| crystal | symmetry | case | method | remark | result |
|---|---|---|---|---|---|
| tetragonal tungsten disilicide | I4/mmm | interstitial silicon (Siᵢ) | r2SCAN + defect scattering theory | not checked against measurements; only the initial slope, as a whole at.% may add far less; may not be converged with the cell's size; another form has nearly the same energy | Δρ0,avg/c in the dilute limit 123 μΩ cm per at.%; dilute-limit defect resistivity per at.% for current along a 122 μΩ cm per at.%; dilute-limit defect resistivity per at.% for current along c 126 μΩ cm per at.% |
| wz-AlN:In,Y with 4.17% In and 4.17% Y as percentages of all cation sites | - | fully relaxed Al₄₄In₂Y₂N₄₈ supercell, one special quasi-random structure | DFT (PBEsol) | not checked against measurements | a-axis lattice constant 3.160 Å; c 5.037 Å |